single Cu adatom on one layer of pseudomorphic W on Mo(110) by RPBE (remark: not checked against measurements; the added element's arrangement is assumed) -> lowest hopping diffusion barrier 0.270 eV